DFT results

With ωB97M-V//ωB97X-D3(BJ), we obtain for gaseous AlCpH2 (name: (cyclopentadienyl)dihydridoaluminium) (remark: the ion is at best metastable) an Al 3p contribution to the orbital occupied by the extra electron in the rearranged anion of 67 %, an Al 3s contribution to the orbital occupied by the extra electron in the rearranged anion of 13 %, a C 2p contribution to the orbital occupied by the extra electron in the rearranged anion of 9 %, a H 1s contribution to the orbital occupied by the extra electron in the rearranged anion of 6 % and an excess-electron orbital RMS radius, rearranged anion of 2.3 Å.